According to SevenNet-l3i5 (machine-learned potential), HfCo5NiGe6 [Cmm2] (+2.25% uniaxial strain along [100], other dimensions held) has an energy relative to the unstrained cell of 4.477 meV/atom and a uniaxial stress, positive in tension of 4.700 GPa.
According to r²SCAN, ZrSnO4 [#5] (ε_biax = +1% in the (001) plane) has an electron effective mass of 0.73 electron masses.